According to HSE06-D3(BJ)//r2SCAN+rVV10, the etch step *AlCl + HCl(g) → *AlCl-Cl + H (on 1 N), where Cl is shared with Al (HCl splitting its H-Cl bond; once the site has reacted with 1 HCl) on bare AlN(10-10) (0.93 nm² cell) (remark: not checked against measurements; other bonds change too; the product isn't quite the equation's) has an E_rxn (product minus isolated reactants) of -2.97 eV.

According to rev-vdW-DF2, SiH2I2 adsorbed on Si-terminated IrSi(011) (axes b < a < c) precovered with 7.6 Si per nm² (1.57 nm² cell) has a net charge of the adsorbed species by Bader analysis of 0.01 e, a ΔΦ_ads of -0.23 eV and a highest adsorbate normal-mode frequency (harmonic approximation) of 2196 cm-1.

According to HSE06, an Os dopant on a Si site (OsSi) in 4H-carborundum (4H polytype, charge +2, spin 1, on the quasi-cubic site of Si, about C3v symmetry, nucleus: C with 4 Si at 1.88 to 1.92 Å, 3.1 Å from the atom with the most spin) has a ¹³C isotropic hyperfine parameter a_iso of -1.76 MHz, a ¹³C anisotropic hyperfine parameter b (A∥ = a + 2b) of 0.44 MHz, a site spin magnetisation (Voronoi-cell integration) of -0.004 electrons, a l = 0 projected spin population in the atom's PAW sphere of -0.001 electrons and a PAW-sphere p spin population of the atom of -0.003 electrons.

According to r2SCAN+rVV10, TiO₂ (anatase, 16 f.u.) with Ti partially replaced by 1 Y and 1 V (most stable of the configurations tested, unstressed, P1 space group, axes in the ideal anatase setting with a ≤ b) (remark: not checked against measurements) has a unit-cell edge length a of 3.783 Å, a unit cell parameter b of 3.797 Å, a unit-cell dimension c of 9.717 Å, a V/Z of 34.89 Å^3 and a maximum deviation of the cell angles from 90° of 0.5 °.

According to HSE06 at r2SCAN's lattice, the P-P pair (PSi–PSi) in HfSiO₄ (hafnium(IV) silicate) (space group #141) (charge 0, C1 symmetry, local vibrational mode: the only one) (remark: its lab check passed, but had no case like this; the structure may be metastable in r2SCAN; may lie within the host's longitudinal optical band) has a harm. freq. of 1155 cm-1.

According to rev-vdW-DF2, the band of the antisymmetric stretch of H bonded to Mo and Si (mixed with the symmetric stretch of H bonded to Mo and Si; 2 modes per cell) at the reacting site before the step Cl* + SiH3* → SiH3Cl (earlier: SiH3Cl dissociates at its bond to Cl) on clean Mo(110) (in-plane cell area of 1.1 nm²) (remark: such values missed their lab check in r2SCAN+rVV10) has a mean harmonic wavenumber weighted by IR intensity of 1040 cm-1.

At the HSE06 level, the Zn-W pair (ZnGa–WIn) in InGaZnO₄ (indium gallium zinc oxide) (space group #10) (ordered cation arrangement, at the In site with 6 O nearest neighbours, mean distance 2.19 Å, net magnetization 0 μB in charge state +2 and 1 μB in charge state +1) (remark: from an extrapolated curve; such values missed their lab check) shows a reorganisation energy λ for q = +1, starting at the q = +2 equilibrium geometry of 1.16 eV and a HR factor, q = +1, starting at the q = +2 geometry of 57.

According to r2SCAN, the Zr-S pair (ZrSi–SO) in alpha-quartz silicon(IV) oxide (total spin moment of 1 μB in the +3 charge state and 0 μB in the +2 charge state, with a metastable structure in the +3 charge state) (remark: it has rearranged away from the named sites; an unsure charge correction; one charge would lose its carrier to a band) has a generalized coordinate change ΔQ, charge states +3/+2 of 3.31 amu^½ Å and a maximum displacement of any atom between the q = +3 and q = +2 geometries of 0.37 Å.

At the transition-state theory with Eckart tunneling on ωB97M-V//ωB97X-D3(BJ) level, Rh(hfac)(CO) + H₂O → RhH(hfac)(OH)(CO) (gas phase, oxidative addition) (hfac: hexafluoroacetylacetonate) (remark: this method missed its lab check on rates; may be far slower at low pressure) shows a log10 of the high-pressure-limit rate constant (cm³ molecule⁻¹ s⁻¹) at 100 °C of -16.7, a log10 of the high-pressure-limit rate constant (cm³ molecule⁻¹ s⁻¹) at 200 °C of -16.1, a log10 of the high-pressure-limit rate constant (cm³ molecule⁻¹ s⁻¹) at 300 °C of -15.7 and a log10 of the high-pressure-limit rate constant (cm³ molecule⁻¹ s⁻¹) at 400 °C of -15.3.

According to rev-vdW-DF2 with spin-orbit coupling, monolayer ZrSSe on monolayer ZrS₂, Se-Zr-S from the bottom, in AbC BcA stacking (stacking written from the bottom layer up, anion sites capitalized, lattice mismatch fully accommodated by strain) (remark: not checked against measurements) has a Γ-point valence band edge referenced to the upper vacuum level of -5.811 eV, a contribution of layer 1 from the bottom to the valence band maximum of 0.00 %, a contribution of layer 2 from the bottom to the valence band maximum of 100 %, a conduction band minimum at M relative to the top vacuum level of -5.481 eV, a fraction of the CBM state localized on layer 1 from the bottom of 57 % and a fraction of the CBM state localized on layer 2 from the bottom of 42 %.

According to harmonic transition-state theory on RPBE//rev-vdW-DF2, the reaction H₂* + Cl* → HCl* + H* on Si-terminated HfSi(210) (axes b < c < a) (remark: freeing the products takes more than this barrier; a reactant or product has no intact minimum) has a log10 of the forward rate coefficient in s⁻¹ per surface site at 200 °C, for unit coverages of the reactants of -3.3, a log10 of the forward rate coefficient in s⁻¹ per surface site at 300 °C, for unit coverages of the reactants of -0.5 and a log10 of the forward rate coefficient in s⁻¹ per surface site at 400 °C, for unit coverages of the reactants of 1.5.

At the ωB97X-D3(BJ) level, the Nb(CH₃)₃Cl···HCl complex in the exit channel of the gas-phase abstraction reaction between Nb(CH₃)₃Cl₂ and atomic hydrogen (doublet spin state) shows a relative entropy at 298 K and 1 bar (vs. separated reactants) of -51.0 J/(mol K).

According to rev-vdW-DF2, single-atom Nb on monolayer h-BN (remark: the same calculation in r2SCAN+rVV10 missed its lab check on metal adatoms) has an energy of adsorption from the free atom (negative for stable adsorption) of -1.052 eV.

According to LAK on r2SCAN geometries, an O atom (bonded to 1 In and 2 Zn; 2.92 Å from the defect) at an O vacancy holding one H (charge -1; as H on metal; the missing O was bonded to 1 In, 1 Ga and 2 Zn; nearest metals Ga at 1.8 Å, Zn at 1.8 Å, In at 2.4 Å, Zn at 2.4 Å and Ga at 2.6 Å) in amorphous indium gallium zinc oxide with an atomic ratio of In:Ga:Zn = 3:2:1 (remark: such values missed their lab check; a learned potential made the glass; it may ionize in a larger cell; metals trap two of the electrons, and in HSE06 such forms are almost never as stable as charge +1) has a ¹⁷O QCC (C_Q) of 5.23 MHz.

According to r2SCAN, interstitial vanadium diffusion in Nb₄N₃ (space group #139) has a Bader charge of V in the lowest-energy configuration of 0.51 e, a V magnetic moment in the lowest-energy configuration of 0 μB, a relaxation volume in the lowest-energy state of 13.9 Å^3, a shortest V-N distance in the lowest-energy state of 2.17 Å and a shortest V-Nb distance in the lowest-energy state of 2.25 Å.

At the PBEsol ΔSCF on r2SCAN+rVV10 geometries level, a Cl atom (bonded to 2 Zn of the surface) of reacted TaCl5 (split into Cl4Ta (on O and Zn) and Cl (on Zn)) on (0001)-oriented wurtzite-phase ZnO, surface-hydroxylated to 5.6 bridging OH groups/nm² (0.92 nm⁻² coverage) (remark: its lab check passed, but had no case like this; the slab has an unscreened polarization field; the slab's own field lowers the top's lines by roughly 0.2 eV against the substrate's; other products may be lower) shows a Cl 2p3/2 binding energy (referenced to the vacuum level of the adsorbate-free surface, calibrated to one measured line) of 201.55 eV.

At the r2SCAN level, interstitially incorporated Zn in amorphous La₂Si₂O₇ (q = 0, ensemble mean over amorphous models, lowest-energy site in each) (remark: a learned potential made the glass) shows a Q_B(Zn) of 0.19 e and a net spin magnetization of 0.0 μB.

According to r2SCAN, Ta on Pd's site in Pd2Si (space group P-62m) (the lowest of the inequivalent sites, rich limits set by the pure elements or spontaneous vacancies, ignoring other compounds) (remark: not checked against measurements) has a solution energy of Ta under Pd-rich conditions, relative to bulk Ta of 1.15 eV and a solution energy of Ta under Si-rich conditions, relative to bulk Ta of 0.11 eV.

According to RPBE on r2SCAN geometries, Zr migration by the vacancy mechanism in W (space group Pm-3n) (on W's site, paired with a vacancy of W) (remark: not checked against measurements) has an activation energy for migration in the [100] direction of 3.62 eV, an upper limit on the migration energy for diffusion in all three dimensions of 3.80 eV, a highest saddle-point energy for solute jumps, relative to the most stable solute–vacancy pair of 0.18 eV and a solute–vacancy binding energy (positive = attractive) of 0.70 eV.

At the r2SCAN on HSE06 geometries level, In on Sn's site next to interstitial H in rutile SnO2 (space group P42/mnm) (charge +1, spin 1/2, about C1 symmetry, nucleus: In with 6 O at 2.06 to 2.31 Å, part of the defect, 2.3 Å from the atom with the most spin) (remark: the isotropic part lacks core polarization) shows a ¹¹⁵In isotropic hyperfine constant of -53.2 MHz and an axial component of the ¹¹⁵In hyperfine tensor, (A∥ − a_iso)/2 of -1.77 MHz.

According to LDA on r2SCAN+rVV10 geometries, a freestanding Hf₀.₅Zr₀.₅O₂ membrane with (110) faces and 8 cation layers, derived from the monoclinic P21/c polymorph (Hf/Zr in alternate layers, double-sided adsorption, 1 HCl per side, cell area 38 Å²) (remark: not checked against measurements) has an E_surf (mean of both faces, relative to the crystal and free HCl at 0 K) of 0.6 J/m2, an energy measured from the monoclinic (P21/c) bulk and a reservoir of free HCl at 0 K of 183.9 meV per cation, a polymorph energy of the bulk from which the slab was cut, measured from the monoclinic (P21/c) bulk of 0.3 meV per cation and a ΔE per adsorbed HCl with respect to the clean film (negative when adsorption is favored) of -2.439 eV.

According to LDA, polar orthorhombic (Pca21) Hf0.5Zr0.5O2 with K on 6.25% of the cation sites and compensating vacancies on 4.69% of the O sites (stress-free, one quasi-random Hf15Zr15K2O61 cell, single domain, axis 1 the long one and 3 along the polarization as counted from fluorite) (remark: not checked against measurements; a more distorted form of the stress-free polar phase is lower) has a stiffness tensor element c11 of 368 GPa, a stiffness tensor element c22 of 325 GPa, a stiffness tensor element c33 of 328 GPa, a stiffness tensor element c23 of 114 GPa, a stiffness tensor element c13 of 122 GPa and a stiffness tensor element c12 of 147 GPa.

According to PBEsol on r2SCAN+rVV10 geometries, a Pca2_1 HfO₂(001) ferroelectric capacitor with CoAl(110) top and bottom electrodes in short circuit (8 cation monolayers, single-domain state, abrupt contacts to CsCl-type CoAl strained onto the film, P defined relative to centrosymmetric cubic fluorite) (remark: not checked against measurements; the electrode is strained by up to 7.3%) has an out-of-plane electric field in the film (negative when opposite to the polarization) of 6.6 MV/cm.

At the r2SCAN level, an O atom (bonded to 2 Ga; 3.19 Å from the defect) at interstitial H (charge -1; as a hydroxyl; nearest metals Ga at 2.6 Å, In at 2.6 Å, In at 2.6 Å, Ga at 3.1 Å and In at 3.2 Å) in amorphous ternary oxide containing indium and gallium in a mole ratio of 1 to 1 (remark: not checked against measurements; a learned potential made the glass; it may ionize in a larger cell; metals trap two of the electrons, and in HSE06 such forms are almost never as stable as charge +1; includes a lasting rearrangement of the glass; without the cell's charged background, about 0.2 eV higher per unit of positive charge; with the core hole its sign may differ) shows an initial-state O 1s core-level binding energy shift relative to the O average in the defect-free film of -0.97 eV and an initial-state ΔBE(O 1s) vs. the same atom without the defect of -0.28 eV.